1. tetragonal bismuth copper oxyselenide (BiCuOSe) (P4/nmm, no. 129), (101) surface, Se termination above CuO, from the bulk band edges: HSE06 electron affinity 4.4 eV
2. Ag3SnP7 (P21/m), (100) surface, ending in Ag2Sn over 3 P, from the bulk band edges: r²SCAN electron affinity 4.3 eV
3. monoclinic LaCuMgFeO6 (Pc, no. 7), (010) surface, 2 O termination above MgO, from the bulk band edges: r²SCAN electron affinity 5.9 eV
4. monoclinic Cd2Si2AsP3 (C2, no. 5), (001) surface, a half-occupied layer of As termination above Cd, from the bulk band edges: HSE06 electron affinity 3.2 eV